## Ru(CH2CHCHCH2)(PhEt) adsorbed on Ru(0001) precovered with 5.0 O per nm², 1.59 nm² cell, PhEt: ethylbenzene
rev-vdW-DF2 results
remark: a pose with a barely broken bond is lower; an adsorbed state may be short-lived
minimum Ru-Ru bond length between adsorbate and surface: 2.46 Å
nearest-neighbour C_ads–Ru_surf distance: 2.17 Å
nearest-neighbour H_ads–Ru_surf distance: 2.00 Å
longest ruthenium-carbon bond length in the adsorbate: 2.30 Å
longest C-C bond length in the adsorbate: 1.52 Å